{"compound": "PtPdSc2Ca", "space_group": "Cmcm, no. 63", "method": "GGA-PBEsol", "lowest zone-center optical phonon frequency (negative if imaginary) [cm-1]": 59.66}
{"compound": "Ru3NbB", "space_group": "Pm-3m, no. 221", "method": "r²SCAN", "lowest zone-center optical phonon frequency (negative if imaginary) [cm-1]": 80.29}
{"compound": "CuGaAl", "space_group": "I4mm", "method": "GGA-PBEsol", "lowest zone-center optical phonon frequency (negative if imaginary) [cm-1]": 88.75}
{"compound": "Bi2Ni", "space_group": "C2/m, no. 12", "method": "r²SCAN", "lowest zone-center optical phonon frequency (negative if imaginary) [cm-1]": 52.12}
{"compound": "ordered Ga0.5Al0.5BSb2", "space_group": "Pmm2, no. 25", "method": "LDA", "lowest zone-center optical phonon frequency (negative if imaginary) [cm-1]": 62.84}
{"compound": "RhPdCa2", "space_group": "Fm-3m, no. 225", "method": "PET-OMat-S (machine-learned potential)", "lowest zone-center optical phonon frequency (negative if imaginary) [cm-1]": 82.70}
{"compound": "TaScSr2O6", "space_group": "I4/m, no. 87", "method": "GGA-PBEsol", "lowest zone-center optical phonon frequency (negative if imaginary) [cm-1]": -51.24, "mean electronic dielectric constant ε_∞": 4.732, "long-wavelength index of refraction (isotropic average)": 2.175, "refractive index difference n_e − n_o": 0.025}
{"compound": "GaZn2Ti3", "space_group": "P4/mmm, no. 123", "system": "+1.5% (001) biaxial strain", "method": "HISS", "lowest zone-center optical phonon frequency (negative if imaginary) [cm-1]": 104.0}